With harmonic transition-state theory on RPBE//rev-vdW-DF2, we obtain for WO2Cl2* → WOCl2* + O* on Si-terminated tetragonal WSi2(112) with 12.1 O/nm² preadsorbed (surface cell area 1.24 nm²) (remark: the surface itself rearranges; the layer rearranges into a higher form than its reference, and a lower one may exist; an adsorbed state may be short-lived; it may split as it lands; the barrier may be far too high, as the path may not begin at the reactant's lowest pose; may include a further rebuilding of the surface; only an estimate, as no saddle converged; may be too fast, as any rise to the separated fragments isn't counted; the reactant is unbound in this method, so this means little) a log10 of the forward rate constant in s⁻¹ (200 °C) of 8.0, a log10 of the forward rate constant in s⁻¹ (300 °C) of 8.8 and a log10 of the forward rate constant in s⁻¹ (400 °C) of 9.4.
With r2SCAN-D4//rev-vdW-DF2, we obtain for solid Ti(C9H27Si4)(NMe2)3 (C9H27Si4 has SMILES C[Si](C)(C)[Si-]([Si](C)(C)C)[Si](C)(C)C) (hypothetical molecular crystal isostructural with its hafnium counterpart, space group R3c, 2 formula units per primitive cell) (remark: the same calculation in rev-vdW-DF2 missed its lab check on differences between like compounds) a static sublimation energy (no vibrations) of 120.5 kJ/mol, a sublimation enthalpy at 298 K of 117.1 kJ/mol and a D4 dispersion part of the static sublimation energy of 83.9 kJ/mol.
Calculations on Rh(acac)(CO)2* → Rh(CO)2* + acac* (acac = acetylacetonate) on Rh(111) with a preadsorbed C2H5 layer of 5.1 per nm² (1.57 nm² cell, acac: acetylacetonate) with rev-vdW-DF2 (remark: the barrier may be too high, as the path starts above the reactants' lowest state; a lower path may have been missed) yield a Rh-C distance in the transition state (breaking bond) of 2.79 Å, a magnitude of the transition state's imaginary frequency (rigid slab) of 90 cm-1, a net Bader charge on the adsorbate in the transition state of -0.81 e and a zero-point correction to the forward barrier of -0.08 eV.
With PBEsol ΔSCF on r2SCAN+rVV10 geometries, we obtain for a Ga atom (in C4H10GaO3; bonded to 2 C, and to 2 O of the surface) of the adsorbed product of the step O-GaEt2* + O3 → O-GaEt(CH2CH2-OOOH)* (earlier: GaEt3 binds at O-H and loses Et as C2H6) on OH-terminated β-Ga2O3(010) with 5.8 terminal and 5.8 bridging hydroxyls per nm² (coverage = 0.73/nm2) (remark: its lab check passed, but had no case like this; the product may have lower forms) a core-level Ga 2p3/2 binding-energy shift (relative to the substrate's own line) of -0.38 eV.